rocksalt lead sulphide by r2SCAN, on the structure from HSE06, of the electrons alone, at long wavelengths => refractive index in r2SCAN 3.752, birefringence in r2SCAN 0.000; vs experiment: refractive index 3.91
CdZnSn2GeTe5 (R3m) by r2SCAN, on the structure from r2SCANh, of the electrons alone, at long wavelengths => refractive index in r2SCAN 4.207, birefringence in r2SCAN 0.713
germanium(II) telluride (P2₁3, #198) by r2SCAN, on the structure from r2SCAN+rVV10, of the electrons alone, at long wavelengths => refractive index in r2SCAN 6.272, birefringence in r2SCAN 0.000; vs experiment: GeTe (R3m): refractive index 6 (polycrystal, 298 K, zero-frequency limit, electronic part only)
PbGa₄S₄ (Pa3̄, #205) by r2SCAN, on the structure from HSEsol, of the electrons alone, at long wavelengths => refractive index in r2SCAN 2.844, birefringence in r2SCAN 0.000
Bi₂ZrTiO₇ (P4₁, #76) by r2SCAN, on the structure from r2SCANh, of the electrons alone, at long wavelengths => refractive index in r2SCAN 2.338, birefringence in r2SCAN 0.042
Ga₄GeSe₄ (Pa3̄, #205) by r2SCAN, on the structure from HSEsol, of the electrons alone, at long wavelengths => refractive index in r2SCAN 2.972, birefringence in r2SCAN 0.000